Formula; Space group; System; Theory; Remark; Result
fluorite-type CoSi2; Fm-3m; dilute P solute; r²SCAN; "it replaces Si; with a chemical potential of -0.25 eV for the replaced atom"; heat of solution from its element -0.27 eV
TiW₇; #123; dilute solid solution of tantalum; r²SCAN; it replaces Ti; "heat of solution at saturation -0.01 eV; change of volume 2.4 Å³ per solute atom"
MgCuAs; #129; (001) surface, terminated by Mg over As; r²SCAN; -; surface energy 0.65 J/m²
A15 V₃Co; -; (110) surface, terminated by a half-occupied layer of V over V and Co; r²SCAN; -; tensile surface stress averaged over directions 2.2 N/m
orthorhombic YF3; Pnma; interstitial Li; r2SCAN with HSE06 band edges; further charges may be stable; "unpaired electrons (charge +1) 0.00; unpaired electrons (charge 0) 1"
bulk 2H-molybdenum(IV) sulfide; -; interstitial cobalt diffusion, 1+ charge state, unpaired electrons: 2; RPA+ on HSE06's orbitals; "The program warned of gap_may_close; this method missed its lab check"; migration barrier (within the (0 0 1) plane) 0.39 eV
LaAl₄; #139; neutral vacant aluminum site (Vac_{Al}), 4e site (0, 0, 0.38), under Al-rich conditions; r²SCAN; -; unrelaxed formation energy 0.76 eV
Ba₄O₃; #215; (100) surface, terminated by a half-occupied layer of O over 2 Ba; r2SCAN+rVV10; -; computed gap at face 0.00 eV
Rb₂Na₃ReO₆; #12; magnesium-on-sodium substitution (Mg_{Na}), lattice site 4h, frac. coords 0 0.17 0.5, in the growth limit where the defect forms most readily; r2SCAN with HSE06 band edges; further charges may be stable; formation energy with Fermi level in mid gap 0.09 eV
diamond cubic silicon; -; defect pair of substitutional tin and substitutional platinum (Sn_{Si}–Pt_{Si}); HSE06; -; "transition level above valence band (+2/+1) 0.06 eV; transition level below conduction band (+2/+1) 1.09 eV; transition level above valence band (+1/0) 0.36 eV; transition level below conduction band (+1/0) 0.78 eV; transition level above valence band (0/-1) 0.99 eV; transition level below conduction band (0/-1) 0.16 eV"
Y₄In₂O; #11; (101̄) surface, terminated by In over 3 Y; r²SCAN; -; surface energy 0.89 J/m²
ordered Hg₀.₅Cd₀.₅S; #31; sulfur-on-mercury antisite (S_{Hg}); r2SCAN+rVV10 with HSE06 band edges; further charges may be stable; "transition level above valence band (+2/+1) 0.24 eV; transition level below conduction band (+2/+1) 1.00 eV; transition level above valence band (+1/0) 0.58 eV; transition level below conduction band (+1/0) 0.66 eV"
C₈H₄ClN₂OTl; #14; (001) surface, terminated by a half-occupied layer of H over Cl; r2SCAN+rVV10; -; computed gap at face 2.55 eV
InSn(BF₄)F₂; #5; -; r2SCAN+rVV10; -; computed layer band gap 3.83 eV
InGaZnO₄ (IGZO); #10; defect pair of a nitrogen-on-oxygen substitution and a lithium-on-zinc substitution (N_{O}–Li_{Zn}), chemically ordered alloy; r²SCAN; -; "transition level above valence band (+3/-1) 0.24 eV; transition level above valence band (-1/-2) 1.99 eV"
β-Ga2O3; C2/m; F on O's site next to S on O's site; r²SCAN; "the host may rearrange around F_O–S_O(+5); F_O–S_O(+5) may not be converged"; metastable transition level above valence band (+5/+4) 0.42 eV
LaNb₇O₁₉; #150; (101̄0) surface, terminated by 2 O over O and 3 O; r²SCAN; -; "filled surface states above valence top 0.20 eV; tensile surface stress averaged over directions 2.9 N/m"
Mg3BiN; Pm-3m; Mg vacancy, in the growth that favours it most; r2SCAN with HSE06 band edges; -; formation energy with Fermi level in mid gap 1.34 eV
Ta₀.₇₅Nb₂.₂₅B₂; #127; random solid solution; r²SCAN; -; energy of formation -0.72 eV per atom
LaBiO₄; #15; native lanthanum interstitial (Laᵢ), assuming phase equilibrium with the bulk decomposition products; r2SCAN with HSE06 band edges; further charges may be stable; formation energy with Fermi level in mid gap 3.08 eV
In₄As₃Te; #121; (101) surface, terminated by a half-occupied layer of Te over In; r2SCAN+rVV10; -; "mean surface energy 0.49 J/m²; mean tensile surface stress averaged over directions 1.5 N/m"
La₃ONSe₂; #12; (010) surface, terminated by La₃ONSe₂ over La₃ONSe₂, from the bulk band edges; r²SCAN; -; electron affinity 2.14 eV
Y(SH)₂Cl; #11; -; r2SCAN+rVV10; -; volume 18.3 Å³ per atom
thortveitite-type scandium disilicate; -; (111) surface, terminated by O over ScO, from the bulk band edges; r²SCAN; -; ionization potential 7.25 eV